First-principles data

crystal & system & method & remark & length of the newly formed Si-H bond in the product [Å] \\
\hline
Si(111), with one F on each top Si atom & etch step (*Si)2SiF2 + H(g) → (*Si)SiHF2 + *Si• (H• breaking the Si-Si back bond; once the site has reacted with 1 F2), 1.15 nm² cell & r2SCAN+rVV10 & an adsorbed atom starts beneath the surface & 1.47 \\